(101) α-cristobalite SiO2 bearing 4.9 NH2 groups per nm², etch step (*O)3SiF + HF(g) → (*O)2SiF2 + *OH (HF breaking the Si-O back bond, with a neighbouring group of the surface as the proton's relay), 1.63 nm² cell
functional: transition-state theory on RPBE//r2SCAN+rVV10
remark: r2SCAN+rVV10 missed its lab check on barriers; the surface is metastable, as it has a lower form
log10 of the rate of passage through the TS in s⁻¹ per free site from the gas-phase reactant at 1 Torr and 25 °C: -13.8
log10 of the rate of passage through the TS in s⁻¹ per free site from the gas-phase reactant at 1 Torr and 250 °C: -7.0
log10 of the rate of passage through the TS in s⁻¹ per free site from the gas-phase reactant at 1 Torr and 600 °C: -3.3
log10 of the elementary-step rate constant in s⁻¹ from the adsorbed state at T = 25 °C: -10.3
log10 of the elementary-step rate constant in s⁻¹ from the adsorbed state at T = 250 °C: -0.6
log10 of the elementary-step rate constant in s⁻¹ from the adsorbed state at T = 600 °C: 4.5